DFT results

ZnBeSi2P4 (Aem2); r2SCAN; theoretical density 2.963 g cm⁻³; mean NN distance 2.207 Å; unit cell dimension a 7.395 Å; cell parameter along the b axis 7.378 Å; c-axis length 10.45 Å
Sn2Al6Mn (P-62m); r2SCAN; theoretical density 4.545 g cm⁻³; mean NN distance 2.549 Å; unit cell dimension a 7.249 Å; c-axis length 3.647 Å; Sn-site bond length averaged over the 9 nearest neighbours 2.965 Å
C10H6Cl6N2O2 (P-1); rVV10; theoretical density 1.909 g cm⁻³; mean NN distance 1.325 Å; unit cell dimension a 5.574 Å; cell parameter along the b axis 5.605 Å; c-axis length 11.24 Å; d_avg (Cl site to first-shell neighbours) 1.796 Å
AgCuNi8 (P4/m); r2SCAN; theoretical density 9.444 g cm⁻³; mean NN distance 2.434 Å; unit cell dimension a 5.634 Å; c-axis length 3.550 Å; Ni-site bond length averaged over the 12 nearest neighbours 2.514 Å
Ru3LiC (Pm-3m); PBEsol; theoretical density 8.570 g cm⁻³; mean NN distance 2.148 Å; unit cell dimension a 3.967 Å; Ru-site bond length averaged over the 2 nearest neighbours 1.983 Å
GaInY2 (P4/mmm); PBEsol; theoretical density 6.357 g cm⁻³; mean NN distance 3.105 Å; unit cell dimension a 3.482 Å; c-axis length 7.808 Å; Y-site bond length averaged over the 14 nearest neighbours 3.349 Å
FeKO3 (Pm-3m); r2SCAN; theoretical density 4.298 g cm⁻³; mean NN distance 2.062 Å; unit cell dimension a 3.808 Å; Fe-site bond length averaged over the 6 nearest neighbours 1.904 Å
MgK2Rb2P2 (R-3m); PBEsol; theoretical density 2.109 g cm⁻³; mean NN distance 2.918 Å; unit cell dimension a 5.849 Å; c-axis length 26.74 Å; Mg-site bond length averaged over the 2 nearest neighbours 2.388 Å
CuHg7 (Fmmm); PBEsol; theoretical density 14.21 g cm⁻³; mean NN distance 2.844 Å; unit cell dimension a 5.684 Å; cell parameter along the b axis 7.772 Å; c-axis length 15.53 Å; Hg-site bond length averaged over the 12 nearest neighbours 3.177 Å
Hg3Mg4Se3Te4 (R3m); r2SCAN; theoretical density 5.481 g cm⁻³; mean NN distance 2.706 Å; unit cell dimension a 4.460 Å; c-axis length 76.29 Å; Mg-site bond length averaged over the 4 nearest neighbours 2.699 Å
ZnS (zinc sulphide) (I4/m); HSE06; theoretical density 3.406 g cm⁻³; mean NN distance 2.300 Å; unit cell dimension a 9.919 Å; c-axis length 3.863 Å; S-site bond length averaged over the 4 nearest neighbours 2.361 Å [measured: ZnS (phase not stated): density = 4.102 g/cm³]
TaNiSr2O6 (Fm-3m), AFM, alternating (111) planes; r2SCAN; theoretical density 7.041 g cm⁻³; mean NN distance 2.115 Å